Simulation summary

When lead substituting for indium in indium(III) antimonide [P3m1] (1 in every 18 substituted) is calculated with PBEsol (remark: doubtful), the substitution energy is 0.76 eV.

We ran PBEsol on nitrogen substituting for carbon in carborundum [I4/mmm] (+2% (001) epitaxial strain, dopant fraction 1/16) and found that its substitution energy is -1.97 eV.

When tin substituting for phosphorus (next to 3 Al and 1 Ga) in GaAlP$_{2}$ [R3m] (in-plane biaxial strain of +4.5%, (0001) orientation (pseudocubic {111}), 1-in-14 substitution) is calculated with PW91 (remark: doubtful: it includes the strain energy of another functional's geometry), the substitution energy is 2.61 eV.

We ran PBEsol on tantalum substituting for titanium in TiNbSiGe [Cm] (1 in every 8 substituted) (remark: doubtful: it includes the strain energy of another functional's geometry) and found that its substitution energy is 0.82 eV.

We ran PBE on Ti substituting for Sc in thortveitite (Sc2Si2O7) [C2/m] (1 in 6) and found that its substitution energy is 2.33 eV.

When selenium substituting for nitrogen (site 3 of 4) in Sc$_{5}$AlN$_{6}$ [P2/m] (1 in every 12 substituted) is calculated with r²SCAN+rVV10 (remark: doubtful: it includes the strain energy of another functional's geometry), the substitution energy is 3.77 eV.

When aluminum substituting for silicon (site 2 of 3) in silicon dioxide [C2] (1 in every 8 substituted) is calculated with MACE-MPA-0 (machine-learned potential), the substitution energy is 1.49 eV.

We ran MACE-MPA-0 (machine-learned potential) on Ge substituting for Al (site 5 of 6) in Al6As4PSb [Cm] (1 in 12) and found that its substitution energy is 1.02 eV.

When titanium substituting for zirconium in hafnium zirconate [Pmn2$_{1}$] (1 in every 4 substituted) is calculated with PBE (remark: doubtful: it includes the strain energy of another functional's geometry), the substitution energy is 1.52 eV.

We ran PBEsol on Nb substituting for Hf in HfO2 [Pca21] (1 in 8) (remark: doubtful) and found that its substitution energy is 3.48 eV.

When gold substituting for cadmium in wurtzite cadmium(II) sulfide [P6$_{3}$mc] (1 in every 18 substituted) is calculated with PBE (remark: doubtful: it includes the strain energy of another functional's geometry), the substitution energy is 2.42 eV.

When an iodine substitutional in elemental selenium [Pm$\bar{3}$m] (1 in every 64 substituted) is calculated with RPBE (remark: doubtful: it includes the strain energy of another functional's geometry), the substitution energy is 0.71 eV.

When oxygen substituting for nitrogen (site 1 of 3) in Hf$_{3}$CN$_{2}$ [P2/m] (1 in every 8 substituted) is calculated with rSCAN (remark: doubtful: it includes the strain energy of another functional's geometry), the substitution energy is -1.23 eV.

We ran BLYP on manganese substituting for nickel in melonite (nickel ditelluride) (1 in every 9 substituted) (remark: doubtful: it includes the strain energy of another functional's geometry) and found that its substitution energy is -0.21 eV.

We ran PBEsol on hafnium substituting for tungsten (next to 10 Si) in W$_{3}$MoGeSi$_{7}$ [Amm2] (1 in every 6 substituted) (remark: doubtful: it includes the strain energy of another functional's geometry) and found that its substitution energy is -0.14 eV.

We ran optB88-vdW on manganese substituting for lithium in alpha-LiFeO2-type lithium indate (1 in every 8 substituted) (remark: doubtful: it includes the strain energy of another functional's geometry) and found that its substitution energy is 2.37 eV.